crystal  case  method  remark  transition-state destabilization relative to the clean surface, both energies referenced to the gas (positive = less stable) [eV]
the reaction Ir(C2H4)2(Cp)* + H* → Ir(C2H4)2* + CpH* on Ir(211) precovered with 5.5 H per nm²  1.82 nm² cell  rev-vdW-DF2  this method missed its lab check on clean surfaces' barriers; the clean surface was searched harder than the layer; an earlier saddle may be higher; the clean surface's cell may differ in width; the clean surface's value is doubtful  0.93
reaction Mo(CH2CHCH2)Cp(CO)2* → Mo(CH2CHCH2)Cp(CO)* + CO* on Mo(321) precovered with 1.8 (Cp) per nm²  simulation cell of 1.67 nm² in the surface plane  rev-vdW-DF2  this method missed its lab check on clean surfaces' barriers; the clean surface was searched harder than the layer  0.52
reaction Rh(EtCp)(chd)* → Rh(chd)* + (EtCp)* on Rh(111) precovered with 10.2 H per nm²  1.57 nm² cell, chd: 1,3-cyclohexadiene  RPBE//rev-vdW-DF2  the clean surface's value is doubtful; DFT didn't follow the whole path; the saddle is mainly another motion than the bond's breaking  0.48
reaction SiH3N(CH3)2* → N(CH3)2* + SiH3* on Si-terminated C54-TiSi2(111) precovered with 3.9 (Cp) per nm²  simulation cell of 1.82 nm² in the surface plane  RPBE//rev-vdW-DF2  the layer has a lower arrangement that the search missed; the surface itself rearranges; the layer rearranges into a higher form than its reference, and a lower one may exist; getting through the layer probably has a higher barrier; it binds differently on the clean surface; the clean surface's cell may differ in width; the clean surface's value is doubtful  1.81
SiHCl3* → SiHCl2* + Cl* on Ni/Si-terminated NiSi(111) with 1.3 iPr-amd per nm²  1.54 nm² cell, iPr-amd: N,N'-diisopropylacetamidinate  optB88-vdW//rev-vdW-DF2  the same calculation in rev-vdW-DF2 missed its lab check on clean surfaces' barriers; a lower path, on which other bonds change too, may exist; the clean surface was searched harder than the layer; the clean surface's cell may differ in width  0.30
α-hydrogen elimination Ru(C2H5)Cp(CO)2* → Ru(CH3CH)Cp(CO)2* + H* over Ru(10-15) precovered with 4.1 C2H5 per nm²  simulation cell of 1.69 nm² in the surface plane  r2SCAN+rVV10//rev-vdW-DF2  the same calculation in rev-vdW-DF2 missed its lab check on clean surfaces' barriers; it binds differently on the clean surface  0.85
reaction ScCp3* → Sc(cyclo[CCHCHCHCH])Cp2* + H* on Al/Sc-terminated Al3Sc(111) precovered with 2.5 (Cp) per nm²  simulation cell of 2.03 nm² in the surface plane  RPBE//rev-vdW-DF2  the surface itself rearranges; only an estimate, as no saddle converged  0.94
bond cleavage in SiH3N(CH3)2* yielding SiH2N(CH3)2* and H* on the Co/Si-terminated (100) facet of CoSi decorated with Si adatoms at 13.7 nm⁻²  simulation cell of 1.17 nm² in the surface plane  optB88-vdW//rev-vdW-DF2  the same calculation in rev-vdW-DF2 missed its lab check on clean surfaces' barriers; it binds differently on the clean surface  1.77